compound; symmetry; system; functional; remark; result
SrAgGa6 (100); P4/mmm; SrAgGa2-terminated, with 4 Ga beneath; r2SCAN meta-GGA; -; workfunction 3.69 eV
Nb3Se4; P63/m; (21-30) surface, ending in Nb over Se, Se, Nb, Se, Nb, Nb, Se, Se, half a plane of Se and Se; r2SCAN meta-GGA; -; workfunction 3.81 eV
Si2Se; Cmcm; F on Se's site, in the growth that favours it most; r2SCAN+rVV10 with HSE06 band edges; -; "energy of formation for net charge 0 with the electron chemical potential at the VBM 1.66 eV; energy of formation for net charge -1 with the electron chemical potential at the VBM 2.10 eV"
Lu2O2(O2); C2/m; C_{O} defect, 4i site at (0.4, 0, 0.55); HSE06 hybrid DFT; further charges may be stable; "(+2/-1) defect level above the top of the valence band 1.48 eV; (+2/-1) defect level below the bottom of the conduction band 4.45 eV; (-1/-2) defect level above the top of the valence band 3.18 eV; (-1/-2) defect level below the bottom of the conduction band 2.75 eV"